We ran PBEsol on r2SCAN+rVV10 geometries on an unsupported 6-cation-layer (111) slab cleaved from ferroelectric o-ZrO2 (Pca21) (polar axis c, with 1 × (OH⁻ added on the positive face and H⁺ added on the negative face), doped with 1 Ti for Zr per 46 Å² cell, dopants in the outermost cation layer at the polarization's positive face) (remark: the same calculation in r2SCAN+rVV10 missed its lab check) and found that its Ti segregation energy relative to the film centre (negative if favourable) is -0.325 eV per Ti.
When a free-standing (111) film of 6 cation layers cut from monoclinic (P21/c) HfO2 (bare, doped with 1 Ti for Hf per 49 Å² cell, dopants in the second cation layer) is calculated with r2SCAN on r2SCAN+rVV10 geometries (remark: the same calculation in r2SCAN+rVV10 missed its lab check), the Ti segregation energy relative to the film centre (negative if favourable) is -0.133 eV per Ti.